Calculated properties

Au₂NbZr₅ [P4̄m2, tetragonal] by revTPSS (remark: doubtful: it includes the strain energy of another functional's geometry) => ΔE_mix vs. Pm3̄n Nb₃Au and Pm3̄n Zr₃Au -9.832 meV per atom